crystal & system & method & remark & result \\
\hline
t-PbTiO3(001) (space group P4mm) between Co-terminated CoAl(001) electrodes in short circuit & 16 cation planes thick, ending in TiO2 below and PbO above, CsCl-type CoAl strained to fit the film, abrupt single-domain model, polarized away from the top interface, planes counted from the interface that the polarization points away from & r2SCAN+rVV10 & not checked against measurements & mean cation Bader charge q_Bader in cation plane 1 1.35 e; mean cation Bader charge q_Bader in cation plane 2 2.30 e; mean cation Bader charge q_Bader in cation plane 3 1.43 e; mean cation Bader charge q_Bader in cation plane 4 2.30 e; mean cation Bader charge q_Bader in cation plane 5 1.43 e; mean cation Bader charge q_Bader in cation plane 6 2.30 e \\
Pca2_1 Hf0.5Zr0.5O2(111) ferroelectric capacitor with Pt(111) electrodes under short-circuit boundary conditions & 6 cation planes thick, ordered alloy, fcc Pt strained to fit the film, abrupt single-domain model, polarization counted from cubic fluorite, polarized from bottom to top, with one O vacancy just under cation plane 2 from the bottom (by its place in the cubic fluorite), on a site that is fourfold in the bulk, one per 45 Å², neutral cell, planes counted from the interface that the polarization points away from & r2SCAN+rVV10 & not checked against measurements; an electrode reconstructed & mean cation Bader charge q_Bader in cation plane 1 2.58 e; mean cation Bader charge q_Bader in cation plane 2 2.66 e; mean cation Bader charge q_Bader in cation plane 3 2.68 e; mean cation Bader charge q_Bader in cation plane 4 2.67 e; mean cation Bader charge q_Bader in cation plane 5 2.67 e; mean cation Bader charge q_Bader in cation plane 6 2.58 e \\
a shorted capacitor of wurtzite AlN (0001) between Ru(0001) electrodes & 8 cation planes thick, hcp Ru strained to fit the film, abrupt single-domain model, with 1/3 H added for each outermost cation at its top interface, polarized away from the top interface, planes counted from the interface that the polarization points away from & r2SCAN+rVV10 & not checked against measurements & mean cation Bader charge q_Bader in cation plane 1 2.39 e; mean cation Bader charge q_Bader in cation plane 2 2.40 e; mean cation Bader charge q_Bader in cation plane 3 2.40 e; mean cation Bader charge q_Bader in cation plane 4 2.40 e; mean cation Bader charge q_Bader in cation plane 5 2.40 e; mean cation Bader charge q_Bader in cation plane 6 2.40 e \\
ferroelectric Pca2_1 Hf0.5Zr0.5O2(001) film sandwiched between Mo(110) electrodes under short-circuit conditions & 8 cation planes thick, ordered alloy, bcc Mo strained to fit the film, single domain, polarization counted from cubic fluorite, with Ge in place of all the outermost cations at its top interface, polarized toward the top interface, planes counted from the interface that the polarization points away from & r2SCAN+rVV10 & not checked against measurements; an interface reacted & mean cation Bader charge q_Bader in cation plane 1 2.44 e; mean cation Bader charge q_Bader in cation plane 2 2.67 e; mean cation Bader charge q_Bader in cation plane 3 2.67 e; mean cation Bader charge q_Bader in cation plane 4 2.67 e; mean cation Bader charge q_Bader in cation plane 5 2.67 e; mean cation Bader charge q_Bader in cation plane 6 2.67 e \\
zero-bias (short-circuit) capacitor with Ir(110) contacts on both sides of a P21/c ZrO2(001) layer & 8 cation planes thick, clamped to the polar phase's lattice, twofold axis a along the polar phase's long axis, fcc Ir strained to fit the film, abrupt single-domain model, planes counted from an interface, mean of both sides & r2SCAN+rVV10 & not checked against measurements & mean cation Bader charge q_Bader in cation plane 1 2.53 e; mean cation Bader charge q_Bader in cation plane 2 2.67 e; mean cation Bader charge q_Bader in cation plane 3 2.67 e; mean cation Bader charge q_Bader in cation plane 4 2.67 e \\
short-circuited Pt/BaTiO3/Pt heterostructure (tetragonal P4mm film, all layers (001)-oriented) & thickness 17 cation planes, BaO termination, fcc Pt electrodes matched to the film, ideal abrupt single-domain, top-interface outermost cation layer fully replaced by Sr, P away from the top interface, planes counted from the top interface (the one P points away from) & r2SCAN+rVV10 & not checked against measurements & mean cation Bader charge q_Bader in cation plane 1 1.56 e; mean cation Bader charge q_Bader in cation plane 2 2.28 e; mean cation Bader charge q_Bader in cation plane 3 1.56 e; mean cation Bader charge q_Bader in cation plane 4 2.28 e; mean cation Bader charge q_Bader in cation plane 5 1.56 e; mean cation Bader charge q_Bader in cation plane 6 2.28 e \\
(0001)-oriented wurtzite Al0.67Sc0.33N between short-circuited titanium-terminated TiN(111) electrodes & 8 cation planes thick, ordered alloy with zigzag chains of the rarer cation, rock-salt TiN strained to fit the film, abrupt single-domain model, polarized from bottom to top, with one N vacancy in the layer of cation plane 3 from the bottom, one per 55 Å², neutral cell, planes counted from the interface that the polarization points away from & r2SCAN+rVV10 & not checked against measurements; the electrode is strained by up to 5.6% & mean cation Bader charge q_Bader in cation plane 1 2.13 e; mean cation Bader charge q_Bader in cation plane 2 2.21 e; mean cation Bader charge q_Bader in cation plane 3 1.99 e; mean cation Bader charge q_Bader in cation plane 4 2.22 e; mean cation Bader charge q_Bader in cation plane 5 2.22 e; mean cation Bader charge q_Bader in cation plane 6 2.22 e \\
ferroelectric Pca2_1 Hf0.5Zr0.5O2(001) film sandwiched between Ti-terminated TiN(111) electrodes under short-circuit conditions & 8 cation planes thick, ordered alloy, rock-salt TiN strained to fit the film, abrupt single-domain model, polarization counted from cubic fluorite, with 1/2 O added and 1/2 H added for each outermost cation at its top interface, polarized toward the top interface, planes counted from the interface that the polarization points away from & r2SCAN+rVV10 & not checked against measurements & mean cation Bader charge q_Bader in cation plane 1 2.21 e; mean cation Bader charge q_Bader in cation plane 2 2.67 e; mean cation Bader charge q_Bader in cation plane 3 2.67 e; mean cation Bader charge q_Bader in cation plane 4 2.67 e; mean cation Bader charge q_Bader in cation plane 5 2.67 e; mean cation Bader charge q_Bader in cation plane 6 2.67 e \\
(0001)-oriented wurtzite Al0.67Sc0.33N between short-circuited tantalum-terminated TaN(111) electrodes & 8 cation planes thick, ordered alloy with zigzag chains of the rarer cation, rock-salt TaN strained to fit the film, abrupt single-domain model, polarized from bottom to top, with one N moved from the film's outermost layer into the electrode at the bottom interface, one per 55 Å², neutral cell, planes counted from the interface that the polarization points away from & r2SCAN+rVV10 & not checked against measurements; the electrode is strained by up to 5.4%; an electrode reconstructed & mean cation Bader charge q_Bader in cation plane 1 2.00 e; mean cation Bader charge q_Bader in cation plane 2 2.23 e; mean cation Bader charge q_Bader in cation plane 3 2.23 e; mean cation Bader charge q_Bader in cation plane 4 2.23 e; mean cation Bader charge q_Bader in cation plane 5 2.23 e; mean cation Bader charge q_Bader in cation plane 6 2.23 e \\